DFT results

formula; symmetry; functional; theoretical energy gap [eV]
ScHf3Co8; R3m; DFT-PBEsol; 0.0